When the (001) surface of Ca6Pd5 (space group I4/mmm) is calculated with the study of adsorption in HSE06 (starting from r2SCAN's structures), the Ead of O using HSE06 is -1.53 eV, the adsorption energy E_ads of OH calculated with the HSE06 hybrid functional is -1.89 eV and the HSE06 adsorption energy of O relative to that of OH is 0.36 eV.

When the (110) surface of ZnTe (space group F-43m) is calculated with the study of adsorption in HSE06 (starting from r2SCAN+rVV10's structures), the Ead of O using HSE06 is 2.19 eV, the Ead of S using HSE06 is 0.86 eV and the E_ads(O) − E_ads(S) (HSE06) is 1.33 eV.

When a Nb4AlC3(0001) slab (space group P63/mmc) is calculated with the study of adsorption in HSE06 (starting from r2SCAN's structures), the Ead of O using HSE06 is -2.095 eV.

When a Sc2Ti2N3(3 1 -1) slab (space group C2/m) is calculated with the study of adsorption in HSE06 (starting from r2SCAN's structures), the Ead of O using HSE06 is -2.835 eV.

We ran the study of adsorption in HSE06 (starting from r2SCAN's structures) on a Hf4Co2In5(1 0 -1) slab (space group P2/m) and found that its Ead of O using HSE06 is -1.715 eV.

We ran the study of adsorption in HSE06 (starting from r2SCAN+rVV10's structures) on an InSnTe(0001) slab (space group R-3m) and found that its Ead of O using HSE06 is 2.23 eV, its Ead of S using HSE06 is 1.25 eV and its E_ads(O) − E_ads(S) (HSE06) is 0.98 eV.

We ran the study of adsorption in HSE06 (starting from r2SCAN+rVV10's structures) on a BaLaCuTe3(1 0 1) slab (space group Pnma) and found that its Ead of O using HSE06 is 0.89 eV, its Ead of S using HSE06 is -0.34 eV and its E_ads(O) − E_ads(S) (HSE06) is 1.228 eV.

When the (112) surface of InAlSb2 (space group P-4m2) is calculated with the study of adsorption in HSE06 (starting from r2SCAN+rVV10's structures), the Ead of O using HSE06 is 0.08 eV, the Ead of S using HSE06 is -0.35 eV and the E_ads(O) − E_ads(S) (HSE06) is 0.43 eV.

We ran the study of adsorption in HSE06 (starting from r2SCAN's structures) on the (210) surface of HfWSi (space group Pnma) and found that its Ead of O using HSE06 is -1.97 eV.

When the (010) surface of Y2AuGe (space group Amm2) is calculated with the study of adsorption in HSE06 (starting from r2SCAN's structures), the Ead of O using HSE06 is -3.087 eV.

We ran the study of adsorption in HSE06 (starting from r2SCAN+rVV10's structures) on the (102) surface of MgZn3Te4 (space group I-42m) and found that its Ead of O using HSE06 is 1.59 eV, its Ead of S using HSE06 is 0.45 eV and its E_ads(O) − E_ads(S) (HSE06) is 1.15 eV.

When a chalcopyrite CdSnP2(1 1 0) slab (space group I-42d) is calculated with the study of adsorption in HSE06 (starting from r2SCAN+rVV10's structures), the Ead of O using HSE06 is 0.81 eV, the Ead of S using HSE06 is 0.11 eV and the E_ads(O) − E_ads(S) (HSE06) is 0.704 eV.